Simulation summary

With r²SCAN, we obtain for wurtzite-derived Mg₂PN₃ a longest distance from P to its first shell of neighbours of 1.694 Å.
With HSE06, we obtain for IrCoV₂La (space group Cmcm) a volume of 17.4 Å³ per atom.
Calculations on SnFe₂Mn (space group Fm3̄m) with SevenNet-l3i5 (machine-learned potential) (remark: not the ground state; without LO-TO splitting) yield a highest zone-center phonon of 235 cm⁻¹.
Calculations on Co₂MgSrSi₂ (space group P3̄m1) with LDA yield a magnetic moment of 0.00 μB per atom.
Calculations on NiPd₄ (space group Immm) with r²SCAN yield a calculated band gap of 0.00 eV.
With HISS, we obtain for MnNiPdS6 (space group P312) (remark: not the ground state) a magnetic moment of 0.33 μB per atom.
With r²SCAN, we obtain for ordered Mg₀.₅Zn₀.₅S (space group P4̄m2) a calculated band gap of 3.24 eV.
With HSE06, we obtain for AuGeAs (space group R3m) (on the lattice of AuSiAs) a calculated smallest direct gap of 1.988 eV.
Calculations on ZrNiF₆ (space group Fm3̄m) (under biaxial strain of +1.5% in the (001) plane) with PET-OMat-S (machine-learned potential) yield a lowest optical phonon at the zone centre (negative if imaginary) of 42.68 cm⁻¹.
Calculations on GaMo₂Ta (space group P4/mmm) with r²SCAN yield a volume of 16.0 Å³ per atom.
Calculations on CdBeGe₂As₄ (space group I4̄) with HSE06 yield a volume of 22.4 Å³ per atom.
Calculations on GaYH₆ (space group R3̄m) (under biaxial strain of +1% in the (0001) plane) with HISS yield a volume of 8.7 Å³ per atom.